Simulation summary

We ran transition-state theory with Eckart tunneling on PW6B95-D3(BJ)//ωB97X-D3(BJ) on the gas-phase abstraction Mo(PhEt)2 + H → Mo(cyclo[C(CH2CH2)CHCHCHCHCH])(PhEt) + H2 (PhEt: ethylbenzene) (remark: not checked against measurements) and found that its log₁₀[k_∞(100 °C)/(cm³ molec⁻¹ s⁻¹)] is -15.2, its log₁₀[k_∞(200 °C)/(cm³ molec⁻¹ s⁻¹)] is -14.3, its log₁₀[k_∞(300 °C)/(cm³ molec⁻¹ s⁻¹)] is -13.6 and its log₁₀[k_∞(400 °C)/(cm³ molec⁻¹ s⁻¹)] is -13.1. We ran transition-state theory with Eckart tunneling on PBE0-D3(BJ)//ωB97X-D3(BJ) on WOCl4 + CH3 → WOCl3 + CH3Cl (abstraction, gas phase) (remark: not checked against measurements; strong spin-orbit coupling is left out) and found that its log₁₀[k_∞(100 °C)/(cm³ molec⁻¹ s⁻¹)] is -12.2, its log₁₀[k_∞(200 °C)/(cm³ molec⁻¹ s⁻¹)] is -12.2, its log₁₀[k_∞(300 °C)/(cm³ molec⁻¹ s⁻¹)] is -12.2 and its log₁₀[k_∞(400 °C)/(cm³ molec⁻¹ s⁻¹)] is -12.1. We ran transition-state theory with Eckart tunneling on PBE0-D3(BJ)//ωB97X-D3(BJ) on the gas-phase ligand exchange RhCl(CO)2 + AlH3 → RhH(CO)2 + AlH2Cl (remark: not checked against measurements; in ωB97M-V at 300 °C it's limited by collisions, so only an upper bound; overstated, as the saddle lies below the reactants; the pair may be trapped as a complex) and found that its log₁₀[k_∞(100 °C)/(cm³ molec⁻¹ s⁻¹)] is -9.4, its log₁₀[k_∞(200 °C)/(cm³ molec⁻¹ s⁻¹)] is -9.3, its log₁₀[k_∞(300 °C)/(cm³ molec⁻¹ s⁻¹)] is -9.3 and its log₁₀[k_∞(400 °C)/(cm³ molec⁻¹ s⁻¹)] is -9.2. We ran transition-state theory with Eckart tunneling on ωB97M-V//ωB97X-D3(BJ) on the gas-phase protolysis Rh(MeCp)(chd) + HCl → Rh(chd)Cl + MeCpH (MeCpH: 1-methylcyclopentadiene, chd: 1,3-cyclohexadiene) (remark: this method missed its lab check on rates) and found that its log₁₀[k_∞(100 °C)/(cm³ molec⁻¹ s⁻¹)] is -26.6, its log₁₀[k_∞(200 °C)/(cm³ molec⁻¹ s⁻¹)] is -23.9, its log₁₀[k_∞(300 °C)/(cm³ molec⁻¹ s⁻¹)] is -22.1 and its log₁₀[k_∞(400 °C)/(cm³ molec⁻¹ s⁻¹)] is -20.8. We ran transition-state theory with Eckart tunneling on PW6B95-D3(BJ)//ωB97X-D3(BJ) on the gas-phase reaction CH3CH2OH + cyclo[OSiH2OSiH2OSiH2] → CH3CH2OSiH2OSiH2OSiH2OH (second reactant: a molecular model of a siloxane ring of three Si; surface modeled: silica) (remark: not checked against measurements) and found that its log₁₀[k_∞(100 °C)/(cm³ molec⁻¹ s⁻¹)] is -26.3, its log₁₀[k_∞(200 °C)/(cm³ molec⁻¹ s⁻¹)] is -23.9, its log₁₀[k_∞(300 °C)/(cm³ molec⁻¹ s⁻¹)] is -22.2 and its log₁₀[k_∞(400 °C)/(cm³ molec⁻¹ s⁻¹)] is -21.0. We ran transition-state theory with Eckart tunneling on PBE0-D3(BJ)//ωB97X-D3(BJ) on the bimolecular gas-phase exchange SiH2Cl2 + BH3 → SiH3Cl + BH2Cl (remark: not checked against measurements) and found that its log₁₀[k_∞(100 °C)/(cm³ molec⁻¹ s⁻¹)] is -17.1, its log₁₀[k_∞(200 °C)/(cm³ molec⁻¹ s⁻¹)] is -16.3, its log₁₀[k_∞(300 °C)/(cm³ molec⁻¹ s⁻¹)] is -15.7 and its log₁₀[k_∞(400 °C)/(cm³ molec⁻¹ s⁻¹)] is -15.3. When the bimolecular gas-phase exchange WOCl4 + AlH3 → WH(O)Cl3 + AlH2Cl is calculated with transition-state theory with Eckart tunneling on CCSD(T)//ωB97X-D3(BJ) (ωB97X-V for some structures) (remark: not checked against measurements; in ωB97M-V at 300 °C it's limited by collisions, so only an upper bound; overstated, as the saddle lies below the reactants; its basis overbinds saddles with such heavy atoms, so the barrier is probably too low), the log₁₀[k_∞(100 °C)/(cm³ molec⁻¹ s⁻¹)] is -9.4, the log₁₀[k_∞(200 °C)/(cm³ molec⁻¹ s⁻¹)] is -9.3, the log₁₀[k_∞(300 °C)/(cm³ molec⁻¹ s⁻¹)] is -9.3 and the log₁₀[k_∞(400 °C)/(cm³ molec⁻¹ s⁻¹)] is -9.3. We ran transition-state theory with Eckart tunneling on PW6B95-D3(BJ)//ωB97X-D3(BJ) on the protonolysis reaction SiH2Cl2(g) + (CH3)3CNH2(g) → SiHCl2NHC(CH3)3(g) + H2(g) (remark: the same calculation in ωB97M-V missed its lab check on rates) and found that its log₁₀[k_∞(100 °C)/(cm³ molec⁻¹ s⁻¹)] is -32.6, its log₁₀[k_∞(200 °C)/(cm³ molec⁻¹ s⁻¹)] is -29.1, its log₁₀[k_∞(300 °C)/(cm³ molec⁻¹ s⁻¹)] is -26.7 and its log₁₀[k_∞(400 °C)/(cm³ molec⁻¹ s⁻¹)] is -25.0.